The (10-11) surface plane of tin telluride (Sn5Te6) (R-3m) (top layer Te, then Te, Sn and Te) was studied in r²SCAN+rVV10, where its workfunction equals 4.88 eV.

As on Se's site in BaSe2 (C2/c) was studied in HSE06, where its ε(1+/0) − Ev equals 0.28 eV, its Ec − ε(1+/0) equals 1.36 eV, its ε(0/1−) − Ev equals 1.19 eV and its Ec − ε(0/1−) equals 0.45 eV.

A Se interstitial (Se(i)) in rock-salt SrSe (Fm-3m) was studied in DD-RSH-CAM, where its ε(2+/1+) − Ev equals 0.59 eV, its Ec − ε(2+/1+) equals 3.14 eV, its ε(1+/0) − Ev equals 0.64 eV, its Ec − ε(1+/0) equals 3.09 eV, its ε(0/2−) − Ev equals 3.47 eV and its Ec − ε(0/2−) equals 0.26 eV.

Within r²SCAN, a small electron polaron in Ca3B2N4 (Pnnm) (remark: no self-trapped carrier was found) is found to have a self-trapping energy of 0.00 eV.

Within r²SCAN, barium gadolinium oxide (BaGd2O4) (Fd-3m) is found to have a formation enthalpy of -3.45 eV per atom.

Within r²SCAN with HSE06 band edges, Li at the Zn position (LiZn) in Zn4B6O13 (I-43m) (remark: further charges may be stable) is found to have an unpaired-electron count n_unp at a net charge of 0 of 1 and an unpaired-electron count n_unp at a net charge of -1 of 0.00.

Ho at the Zn position (HoZn) in magnesium zinc oxide (Mg3ZnO4) (Cm) (under the most favorable growth conditions for the defect) was studied in r²SCAN with HSE06 band edges, where its charge-state +1 formation energy (EF at the VB maximum) equals -1.91 eV and its charge-state 0 formation energy (EF at the VB maximum) equals 2.30 eV.

Within r²SCAN, a neutral Nb monovacancy (VNb) in hexagonal NbB2 (under niobium-rich conditions) is found to have a formation energy E_f of 1.32 eV.

Within HSE06, a K2Fe(SO4)F3(110) slab (Pbcn) (top layer a half layer of O, then K, from the bulk band edges) is found to have an electron affinity χ of 3.24 eV.

Se on the Zn site (SeZn) in 2H-ZnSe was studied in HSE06, where its ε(2+/1+) − Ev equals 0.17 eV, its Ec − ε(2+/1+) equals 2.29 eV, its ε(1+/0) − Ev equals 0.53 eV, its Ec − ε(1+/0) equals 1.93 eV, its ε(0/1−) − Ev equals 1.89 eV and its Ec − ε(0/1−) equals 0.56 eV.

The (201) surface plane of zirconium tungsten silicide (Zr2WSi2) (P4/mbm) (top layer Si, then Zr) was studied in r²SCAN, where its surface energy σ equals 2.24 J/m².

a C2H5AgN2O5(100) slab (P21/c) (top layer H (out of CH2), then H, H, C, N, O, CH (out of CH2) and H, from the bulk band edges) was studied in r²SCAN+rVV10, where its ionisation energy equals 4.76 eV.